Compound; Symmetry; System; Method; Remark; Calculated minimum direct energy gap [eV]
ZrS2; -; 2D sheet, uniaxial strain of +2% parallel to the shortest primitive vector; DFT (r2SCAN); -; 1.905
HgCl; I4/mmm; (100) in-plane biaxial strain of -1%; HSE06@PBE; -; 3.970
ScTaO4; P-4m2; -; GW (G0W0 from PBE); -; 4.227
ordered Cd0.5Mg0.5SnO3; R3; (11-20) in-plane biaxial strain of +2.4%; hybrid DFT (HSE06); -; 3.054
YAlN2; Cm; on the lattice of InAlN2; HSEsol; -; 3.375
CaCNP; R3m; -; revPBE; -; 2.025
BiSbTe3; R3m; -; PBE+D3(BJ); doubtful: the gap is so narrow that the bands may be crossed or inverted; 0.062
Ge2BiSbTe5; Cm; (010) in-plane biaxial strain of +3%; hybrid DFT (HSE06); -; 0.453
AuLi5Cl6; R3; +2.4% uniaxial strain parallel to [0001]; DFT-PBE; -; 2.767
ordered InTe0.25Se0.5S0.25; P3m1; -; PBE+D3(BJ); -; 0.279
KLaZr2O6; I-42m; (001) in-plane biaxial strain of -2.4%; DFT-PBEsol; -; 3.933
GaS; -; 2D sheet; HSE06+D3(BJ); -; 3.449
ordered TiS1.75Se0.25; Pm; lattice parameters set to Sn4S7Se values; HSEsol; -; 1.256
KLaZrTiO6; P2/m; -; DFT (r2SCAN); -; 2.945
ordered Ga0.5Al0.5N; R-3m; at 3 gigapascals; rSCAN; -; 3.602
In2AlN3; Cmc2_1; at 20 gigapascals; HSE06@PBE; -; 1.935